r2SCAN+rVV10 with HSE06 band edges gives interstitial Hg in cinnabar-type HgSe [P3221] (remark: further charges may be stable) a (+2/+1) level relative to the valence band maximum of 1.36 eV, a (+2/+1) level's depth below the conduction band minimum of 0.06 eV, a (+1/0) level relative to the valence band maximum of 1.37 eV and a (+1/0) level's depth below the conduction band minimum of 0.05 eV.
r2SCAN+rVV10 with HSE06 band edges predicts that a K-for-Ba substitution in Ba2SeS [No. 166] (remark: further charges may be stable) has a (0/−1) level relative to the valence band maximum of 0.44 eV and a (0/−1) level's depth below the conduction band minimum of 2.46 eV.
HSE06 gives Sn migration by the interstitial mechanism in CdTe [F-43m] (zinc-blende, charge +2) a three-dimensional migration energy of 0.90 eV.
DD-RSH-CAM predicts that S vacancy in 8H-ZnS [P63mc] (site 2b at 1/3 2/3 0.47) has a (+2/0) level relative to the valence band maximum of 1.88 eV, a (+2/0) level's depth below the conduction band minimum of 2.22 eV, a (0/−1) level relative to the valence band maximum of 3.60 eV, a (0/−1) level's depth below the conduction band minimum of 0.50 eV, a (−1/−2) level relative to the valence band maximum of 3.78 eV and a (−1/−2) level's depth below the conduction band minimum of 0.31 eV.
r2SCAN+rVV10 predicts that BiIrS2 [No. 156] has an exfoliation energy per unit area of 60.2 meV Å⁻², an E_exf per atom of 163 meV per atom, an exfoliation energy from a more stable stacking of 65.5 meV Å⁻², a monolayer density of states at the Fermi level of 0.18 per eV per atom and a vacuum potential jump across the isolated layer of 2.97 eV.
r2SCAN+rVV10 with HSE06 band edges gives a P vacancy in In4As3P [No. 25] a (+1/−1) level relative to the valence band maximum of 0.45 eV and a (+1/−1) level's depth below the conduction band minimum of 0.18 eV.
r2SCAN+rVV10 predicts that a (010)-oriented Ag2CdSnTe2Se2 surface [No. 42] (top layer Ag2Te2, then CdSnSe2) has a work function φ of 5.4 eV.
r²SCAN predicts that a (10-11)-oriented skutterudite Rh2Ge3Se3 surface (top layer a half layer of Ge2Se2, then GeSe2, Ge, 4 Rh, Ge, GeSe2, Ge2Se2 and GeSe2) has a work function φ of 5.1 eV.